Calculations on the initial uptake of (cyclopentadienyl)trimethoxohafnium after the inhibitor (dimethylamino)trimethylsilane (100 Pa; a full layer wherever it stays) on bare W(110) surface relative to amorphous SiO2 with 4.1 OH nm⁻² (P_prec = 10 Pa) with transition-state theory on r2SCAN+rVV10 (no better than guessing on published processes) (remark: this method missed its lab check on sticking probabilities; first steps on ideal surfaces, not a film's selectivity; one patch of a glass that a learned potential made; the slab has a lower form; this approach missed its lab check on selectivity; uptake on SiO2 is rough; uptake on W(110) is rough) yield a log10 of the ratio of the uptake rate on W(110) to that on SiO2 at 150 °C of 5.3 and a log10 of the ratio of the uptake rate on W(110) to that on SiO2 at 250 °C of 4.3.